Zr2RuZn3 [R-3m] was studied in TM, where its DOS within ~0.4 eV of E_F equals 0.878 states/eV per atom.
Within DFT-LDA, an In-for-Ge substitution (site 2 of 2) in Ge2Bi2Te5 [R3m] (1-in-8 replacement) (remark: doubtful: it includes the strain energy of another functional's geometry) is found to have a ΔE_sub of -0.31 eV.
Within r2SCAN meta-GGA, a neutral Cu-on-Zn antisite in NiCuZnAl [P4mm] (32-atom cell, from the pure elements) is found to have an E_f of 0.30 eV.
Within r2SCAN meta-GGA, Ba2Zn2O2SeTe [P3m1] is found to have a ΔE_f of -1.90 eV per atom.
AgAl6 [I4/mmm] was studied in EAM (force field), where its mean atomic volume equals 16.6 Å³/atom.
In2Ga3Al3N8 [R3m] was studied in CAM-B3LYP (remark: doubtful: the result may have an error that comes from the set-up or the analysis), where its calculated largest energy gap near the Fermi level equals 8.713 eV and its calculated energy of the lowest unoccupied state relative to the highest occupied state equals 8.713 eV.
Within HSE06 hybrid DFT, a Bi-for-Mn substitution (8-fold site) in La3Mn2Sb3O14 [R-3m] (1-in-4 replacement) (remark: doubtful: the moment doesn't fit the electron count, so bands are partly filled on this k-mesh) is found to have a calculated largest energy gap near the Fermi level of 1.887 eV, a calculated energy of the lowest unoccupied state relative to the highest occupied state of 0.000 eV, a total spin magnetic moment of the cell of 14.5 Bohr magnetons and a maximum atom-resolved spin moment of 4.586 Bohr magnetons.
Zr5Sn3Si [P6_3/mcm] was studied in vdW-DF3-opt1, where its DOS within ~0.4 eV of E_F equals 0.610 states/eV per atom.
Within HSE06 hybrid DFT, a Se-for-Br substitution in Ba2H3Br [P-3m1] (1-in-9 replacement) (remark: doubtful: the k-mesh, or the interpolation on it, may be too coarse) is found to have a calculated largest energy gap near the Fermi level of 2.748 eV, a total spin magnetic moment of the cell of 1 Bohr magnetons and a maximum atom-resolved spin moment of 0.041 Bohr magnetons.
Within MACE-MPA-0 (machine-learned potential), MnFeCoPd8 [Cm] is found to have an isotropic aggregate V_S of 2.389 km/s and a Debye temperature from elastic constants of 325.2 K.
Ta4V4GaGe3 [P2/m] was studied in DFT (PBEsol), where its DOS within ~0.4 eV of E_F equals 0.730 states/eV per atom, its isotropic shear modulus μ (Hill approximation) equals 98.05 GPa, its Young's modulus (Voigt–Reuss–Hill average) equals 253.4 GPa, its Γ-point frequency of the computational cell's topmost phonon branch equals 419.7 1/cm, its formation energy referenced to the Imma phases of TaVGa and TaVGe equals -8.447 meV/atom and its Poisson's ratio (Voigt–Reuss–Hill average) equals 0.292.
InGaSe2 [P4/mmm] was studied in GAM, where its bulk modulus B equals 37 GPa.
Within MACE-MPA-0 (machine-learned potential), a Na-for-Sr substitution in SrMg2InSn [I4mm] (1-in-9 replacement) is found to have a ΔE_sub of 1.34 eV.
A sheet of germanium monosulfide was studied in optPBE-vdW (remark: doubtful), where its ionization potential (IP) equals 6.69 eV.
Within r2SCAN meta-GGA, a P-for-C substitution (site 2 of 2) in W4C3 [I4/mmm] (1-in-15 replacement) is found to have a unit-cell edge length a of 4.360 Å, a cell length c of 8.531 Å, an average nearest-neighbor distance at the 6-coordinate dopant site of 2.387 Å and a ΔV/V (per-atom volumes) of 2.609 %.
A Ge-for-In substitution in In2SnO5 [Cmcm] (1-in-8 replacement) was studied in PET-MAD-S 1.6 (machine-learned potential), where its ΔE_sub equals 0.61 eV.
Within HISS, neutral Y on the Sr site in SrY3In4 [P4/mmm] (32-atom supercell) is found to have a DOS within ~0.4 eV of E_F of 0.462 states/eV per atom.
A Sb-for-As substitution in Cu3AsTe4 [Pmn2_1] (1-in-4 replacement) was studied in HSE06 hybrid DFT, where its DOS within ~0.4 eV of E_F equals 0.129 states/eV per atom.
A (100) slab of LaCuNiGe2 [P4/nmm] (6.3 Å slab) was studied in DFT (PBEsol), where its electron work function equals 3.90 eV.
Ta3NbMo4 [Im-3m] was studied in r2SCAN meta-GGA (remark: doubtful), where its Debye temperature from elastic constants equals 329.6 K.
Within r2SCAN meta-GGA, a neutral As-on-Sb antisite (next to 4 In) in In2Al2AsSb3 [P-4m2] (32-atom cell) is found to have a calculated largest energy gap near the Fermi level of 0.462 eV and a calculated energy of the lowest unoccupied state relative to the highest occupied state of 0.462 eV.
Within WC, La3P2S [P-3m1] (remark: doubtful: it includes the strain energy of another functional's geometry) is found to have a ΔE_f of -1.87 eV per atom.
A neutral Nb self-interstitial in YNb2Ru3 [P4/mmm] (24-atom supercell) was studied in DFT (PBEsol), where its DOS within ~0.4 eV of E_F equals 0.828 states/eV per atom.
Within PET-OMat-S (machine-learned potential), VWMo2Si8 [Cmm2] is found to have a ΔE_f of -0.44 eV per atom.
Within DFT-LDA, a Zr-for-W substitution (next to 4 Ag, 4 Al and 4 Cu) in W2Ag2CuAl3 [P4mm] (1-in-8 replacement) is found to have a DOS within ~0.4 eV of E_F of 0.626 states/eV per atom.
Within HSE06 hybrid DFT, a neutral vacancy on the Zn sublattice (next to 2 Se and 2 Te) in Hg3Zn2Se2Te3 [Cm] (30-atom supercell, referenced to the pure elements) (remark: doubtful: it includes the strain energy of another functional's geometry) is found to have an E_f of 2.77 eV.
Within HSE06 hybrid DFT, a neutral vacancy on the Al sublattice (next to 10 Al) in LaPdAl11 [P-1] (26-atom supercell) is found to have a DOS within ~0.4 eV of E_F of 0.360 states/eV per atom.
BaCu2S2 [Pnma] was studied in DFT-LDA (remark: doubtful: it includes the strain energy of another functional's geometry), where its ΔE_f equals -1.14 eV per atom.
Within HISS, neutral Co on the Al site in Co2AlSi [Fm-3m] (32-atom supercell) is found to have a DOS within ~0.4 eV of E_F of 0.219 states/eV per atom, a spin polarization P close to the Fermi level of 21.93 %, a total spin magnetic moment of the cell of 13.56 Bohr magnetons and a maximum atom-resolved spin moment of 1.972 Bohr magnetons.
Within DFT (PBEsol), a (11-20) film of SrCuAs (~8 Å thick, indexed on the ordered crystal's axes, outermost As replaced by P) is found to have an ionization potential (IP) of 3.19 eV.
Within r2SCAN meta-GGA, a (110) film of CaPdBi (thickness ~7 Å, Y replacing the outermost Ca atoms) is found to have an electron work function of 4.10 eV.
A sheet of Hf2Sn2PtSe10 [Cm] (1 layer) was studied in r2SCAN+rVV10, where its cleavage energy equals 0.29 J/m².